Calculated properties

1. ordered WS$_{1.5}$Se$_{0.5}$ (P2/m): HSE06+D3(BJ) calculated band gap 1.5 eV